First-principles data

| Formula | Space group | Method | Result |
|---|---|---|---|
| CuHg2As2O8 | #2 | DFT (LDA) | magnetic moment per atom 0.00 μ_B/atom |
| YNi2Si2 | #139 | LDA+U | near-Fermi-level density of states (DOS, window half-width ≈ 0.4 eV) 0.634 states/eV per atom |
| CaAgYZn | #99 | DFT-r2SCAN | calculated VBM–CBM gap 0.00 eV |
| HfTiB4 | Pmmm | mBEEF | near-Fermi-level density of states (DOS, window half-width ≈ 0.2 eV) 0.114 states/eV per atom |